Calculated properties

| Formula | Symmetry | Functional | Result |
|---|---|---|---|
| CuTi2Se4 | C2/m, no. 12 | DFT (r2SCAN) | average QTAIM charge of Cu 0.53 e; average QTAIM charge of Ti 1.64 e; average QTAIM charge of Se -0.95 e |
| Sc3O2F5 | Pnma, no. 62 | DFT (r2SCAN) | me* 5.70 mₑ |
| ZrGeTeSe3 | Cmc21 | r2SCAN+rVV10 | elastic constant C11 109 GPa; elastic constant C12 11.5 GPa; elastic constant C13 14.4 GPa; elastic constant C22 25.3 GPa; elastic constant C23 17.3 GPa; elastic constant C33 63.5 GPa |
| SrCa2Bi2 | P-3m1, no. 164 | r2SCAN+rVV10 | volume per atom 38 Å^3/atom |